DFT results

Compound & Space group & Case & Functional & Result & experiment \\
\hline
α-PbO2-type GeO2 & - & [001], [010] shear strain component = +5.4% & DD-r2SCANH & theoretical Eg^dir 5.296 eV & unstrained GeO2 (rutile, P42/mnm): band gap = 4.68 eV \\
Al2ScIn3Sb6 & Pmm2 & - & hybrid DFT (HSE06) & theoretical Eg^dir 1.204 eV; reciprocal of the direction-averaged inverse hole effective mass 0.263 m_e & - \\